{"compound": "W2MoS6", "space_group": "Cm", "system": "sheet, 2 layers", "method": "r2SCAN+D3(BJ)", "energy of cleavage [J m⁻²]": 0.47}
{"compound": "AlCs6Sb3", "space_group": "P21/m, no. 11", "system": "(010) surface, 6.4 Å film", "method": "HSE12s", "VBM depth below vacuum [eV]": 1.76}